Calculated properties

Formula	Space group	System	Functional	Result
Zr2TiN3	Immm	-	PBEsol	calculated density 6.83 g/cm^3; energy relative to the most stable decomposition products 56 meV per atom; density of states at the Fermi level 0.37 per eV per atom
strontium manganese oxide SrMn$_4$O$_8$	I4/m	-	r2SCAN	total magnetic moment per atom 0.00 μ_B/atom
platinum silver silicide Pt$_5$AgSi	P4/mmm	(001) surface plane	PBEsol	surface energy per unit area 1.74 J/m^2
iron iridium boride Fe$_9$Ir$_3$B$_4$	Pm	-	r2SCAN	max. atomic moment 2.78 Bohr magnetons; saturation magnetic polarisation J$_s$ 1.67 T; magnitude of the spin polarisation P at the Fermi energy 51 %; E(lowest non-FM order) − E(FM) 19 meV per magnetic atom
(102) Cu$_2$AuAsTe$_4$ surface	I-42m	-	r2SCAN	E$_{ads}$(H) from r2SCAN 0.03 eV; E$_{ads}$(Cl) from r2SCAN -0.13 eV; r2SCAN adsorption energy of H relative to that of Cl 0.15 eV
calcium iridium oxide Ca$_3$IrO$_6$	R-3	(01-12) surface plane	RPBE	adsorption energy of atomic hydrogen at the GGA-RPBE level -1.18 eV
Ba$_5$Ga$_5$Sn intermetallic	P-6m2	-	r2SCAN	cell volume per atom 31.1 Å^3/atom
Al$_5$C$_3$N	P6$_3$/mmc	interstitial fluorine	the study of a defect (r2SCAN, against HSE06's band edges)	formation energy of the defect with the Fermi level at mid-gap, under growth conditions that favour it 3.27 eV; midgap interstitial formation energy E$_{form}$ relative to the elemental phase -1.76 eV